First-principles data

TaNbW3 (I4mm, No. 107) was studied in MACE-MPA-0 (machine-learned potential), where its cell volume per atom equals 16.8 Å³ per atom.